In5Bi6 in Immm, #71 / r²SCAN+rVV10 / Fermi-level DOS projected onto In 5s orbitals (per eV per In atom) 0.13 / Fermi-level DOS projected onto In 5p orbitals (per eV per In atom) 0.25 / Fermi-level DOS projected onto Bi 6s orbitals (per eV per Bi atom) 0.036 / Fermi-level DOS projected onto Bi 6p orbitals (per eV per Bi atom) 0.48
Pd12Cu6Al in R-3, #148 / r²SCAN / Fermi-level DOS projected onto Pd 4d orbitals (per eV per Pd atom) 0.79 / Fermi-level DOS projected onto Cu 3d orbitals (per eV per Cu atom) 0.18 / Fermi-level DOS projected onto Al 3p orbitals (per eV per Al atom) 0.17